Computed values

We ran DFT (r2SCAN) on Ta2Nb3TiC6 [No. 6] (-3.6% uniaxial strain along [010], other dimensions held) and found that its calculated electronic band gap is 0.00 eV.
When Hf2TaNbN4 [No. 156] (P3m1 order with 20% unlike pairs) is calculated with TPSS, the calculated electronic band gap is 0.00 eV.